compound	symmetry	system	method	remark	result	experiment
Co3GeRuSi	Pm, No. 6	-	r²SCAN	-	electronic density of states near the Fermi level (within about 0.4 eV) 0.798 states/eV per atom; degree of spin polarisation around E_F -33.27 %; maximum site-projected spin moment 1.378 μ_B	-
MnRb2Te2	Ibam, No. 72	2 GPa	PBEsol	-	harmonic average of the effective mass of holes over crystal directions 0.647 m_e; maximum site-projected spin moment 4.033 μ_B	-
Sn2LaTaO6	C2/m	-	SevenNet-l3i5+D3(BJ) (machine-learned potential)	without LO-TO splitting	top zone-centre optical mode 740 cm-1	-
F6NaNiRh	P42nm, No. 102	-	PBE+U	-	E_f -2.30 eV per atom	-
Mo4S5Se3	P3m1	-1% biaxial strain in the (0001) plane	rev-vdW-DF2	-	lattice parameter a 3.184 Å; unit cell dimension c 25.28 Å; calculated density 5.841 g/cm3; mean nearest-neighbour distance 2.437 Å; shortest bond length from Mo to its first coordination sphere 2.405 Å; largest Mo–ligand distance in the first coordination shell 2.525 Å	-
Ta3NbN4	C2/c	-	LDA	-	electronic density of states near the Fermi level (within about 0.4 eV) 0.173 states/eV per atom	-
NbMoN2	P-3m1	-	PET-OMat-S (machine-learned potential)	without LO-TO splitting	top zone-centre optical mode 506 cm-1	-
rutile hafnium dioxide	P42/mnm, No. 136	-	PBEsol	-	K_0 222 GPa	HfO2 (PbCl2 type, Pnma): bulk modulus 340 GPa